Q: What does r2SCAN give for NaTaTeO6 (P-31c, No. 163)?
A: The closest Te–O contact distance is 1.93 Å, the closest Ta–O contact distance is 2.00 Å and the closest Na–O contact distance is 2.48 Å.

Q: What does r2SCAN give for Ca2Pd2Sn (C2/c, No. 15)?
A: The closest Pd–Sn contact distance is 2.70 Å and the closest Ca–Pd contact distance is 3.04 Å.

Q: What does r²SCAN+U give for LaTb3Cr4O12 (Pm, No. 6)?
A: The closest Cr–O contact distance is 1.96 Å, the closest Tb–O contact distance is 2.26 Å and the closest La–O contact distance is 2.36 Å.

Q: What does r²SCAN+U+rVV10 give for Tl2NiAs2O6 (P-1, No. 2)?
A: The closest As–O contact distance is 1.68 Å, the closest Ni–O contact distance is 1.91 Å and the closest Tl–O contact distance is 2.60 Å.

Q: What does r2SCAN give for YSc2Cu2Ga2 (R-3m, No. 166)?
A: The closest Cu–Ga contact distance is 2.47 Å, the closest Sc–Ga contact distance is 2.77 Å and the closest Y–Cu contact distance is 3.16 Å.

Q: What does r2SCAN give for Lu3O4Br (Cmcm, No. 63)?
A: The closest Lu–O contact distance is 2.12 Å and the closest Lu–Br contact distance is 3.15 Å.

Q: What does r2SCAN give for Nb2Co12As7 (P-6, No. 174)?
A: The closest Co–As contact distance is 2.22 Å and the closest Nb–As contact distance is 2.81 Å.

Q: What does r2SCAN give for CaLaMg4Ir2 (Amm2, No. 38)?
A: The closest Mg–Ir contact distance is 2.71 Å, the closest Ca–Ir contact distance is 2.96 Å and the closest La–Ir contact distance is 2.99 Å.

Q: What does r2SCAN give for LaSe2F (P-1, No. 2)?
A: The closest La–F contact distance is 2.39 Å and the minimum Se–Se interatomic distance is 2.40 Å.

Task: estimate the r²SCAN+rVV10 result for Rb2K3BaBr6 (C2/m, No. 12).
Answer: closest K–Br contact distance 3.26 Å, closest Ba–Br contact distance 3.29 Å and closest Rb–Br contact distance 3.40 Å

Task: estimate the r²SCAN+rVV10 result for Tl5LaBr8 (I-4).
Answer: closest La–Br contact distance 3.05 Å and closest Tl–Br contact distance 3.22 Å

Q: What does r2SCAN give for MgPd5As2 (C2/m, No. 12)?
A: The closest Pd–As contact distance is 2.45 Å and the closest Mg–Pd contact distance is 2.64 Å.

Task: estimate the r2SCAN result for SrPdPtGe2 (I-4m2, No. 119).
Answer: closest Pd–Ge contact distance 2.52 Å, closest Pt–Ge contact distance 2.52 Å and closest Sr–Pd contact distance 3.39 Å

Task: estimate the r2SCAN result for Y3Pt7Cu2 (R-3m, No. 166).
Answer: closest Pt–Cu contact distance 2.57 Å, minimum Pt–Pt interatomic distance 2.67 Å, closest Y–Pt contact distance 3.07 Å and closest Y–Cu contact distance 3.11 Å

Q: What does r2SCAN give for HfNi9Ga2 (P4/mmm, No. 123)?
A: The closest Ni–Ga contact distance is 2.49 Å, the minimum Ni–Ni interatomic distance is 2.49 Å and the closest Hf–Ni contact distance is 2.55 Å.

Task: estimate the r2SCAN result for Eu2FeN3 (P-1, No. 2).
Answer: closest Fe–N contact distance 1.78 Å and closest Eu–N contact distance 2.43 Å

Q: What does r2SCAN give for Sr2Zn5Sn3 (Ibam, No. 72)?
A: The minimum Zn–Zn interatomic distance is 2.59 Å, the closest Zn–Sn contact distance is 2.66 Å and the closest Sr–Zn contact distance is 3.34 Å.

Task: estimate the r2SCAN result for RhPd2In4 (I4/mmm).
Answer: closest Pd–In contact distance 2.79 Å and closest Rh–In contact distance 2.79 Å

Task: estimate the r2SCAN result for W3Mo (Cmcm, No. 63).
Answer: closest W–Mo contact distance 2.74 Å and minimum W–W interatomic distance 2.74 Å

Q: What does r2SCAN give for Gd6C2O3N (C2/m, No. 12)?
A: The closest Gd–C contact distance is 2.47 Å, the closest Gd–N contact distance is 2.47 Å and the closest Gd–O contact distance is 2.52 Å.

Q: What does r2SCAN give for Sc4Ni2C5 (Pmm2)?
A: The minimum C–C interatomic distance is 1.39 Å, the closest Ni–C contact distance is 1.87 Å and the closest Sc–C contact distance is 2.17 Å.

Q: What does r²SCAN+U give for K3Cr(PO4)2 (C2/m, No. 12)?
A: The closest P–O contact distance is 1.52 Å, the closest Cr–O contact distance is 2.00 Å and the closest K–O contact distance is 2.64 Å.

Task: estimate the r²SCAN+rVV10 result for Rb3AgMg2Br9 (P-3m1).
Answer: closest Mg–Br contact distance 2.63 Å, closest Ag–Br contact distance 2.71 Å and closest Rb–Br contact distance 3.72 Å

Task: estimate the r2SCAN result for LaMn4Si2 (P42/mnm).
Answer: closest Mn–Si contact distance 2.56 Å and closest La–Si contact distance 3.10 Å

Task: estimate the r2SCAN result for Li4MgN3H3 (Imm2, No. 44).
Answer: closest N–H contact distance 1.02 Å, closest Li–N contact distance 1.96 Å and closest Mg–N contact distance 2.07 Å

Q: What does r2SCAN give for La3Ag2Ga9 (Immm, No. 71)?
A: The minimum Ga–Ga interatomic distance is 2.56 Å, the closest Ag–Ga contact distance is 2.66 Å and the closest La–Ga contact distance is 3.21 Å.

Q: What does r2SCAN give for LaPt2Al4 (Pnma, No. 62)?
A: The closest Pt–Al contact distance is 2.45 Å and the closest La–Al contact distance is 3.29 Å.

Task: estimate the r2SCAN result for PdAuAl (P-62m).
Answer: closest Pd–Al contact distance 2.55 Å and closest Au–Al contact distance 2.67 Å

Task: estimate the r2SCAN result for CeY2Pb7 (Cmmm).
Answer: minimum Pb–Pb interatomic distance 3.22 Å, closest Y–Pb contact distance 3.30 Å and closest Ce–Pb contact distance 3.33 Å

Q: What does r2SCAN give for RaSr2(PO4)2 (R-3m, No. 166)?
A: The closest P–O contact distance is 1.54 Å, the closest Sr–O contact distance is 2.64 Å and the closest Ra–O contact distance is 2.75 Å.

Task: estimate the r2SCAN result for Mo4InAlC2 (P-6m2).
Answer: closest Mo–C contact distance 2.11 Å, closest Mo–Al contact distance 2.77 Å and closest Mo–In contact distance 2.97 Å

Task: estimate the r2SCAN result for NaAuGa3 (I4mm, No. 107).
Answer: closest Au–Ga contact distance 2.51 Å, minimum Ga–Ga interatomic distance 2.61 Å and closest Na–Au contact distance 3.16 Å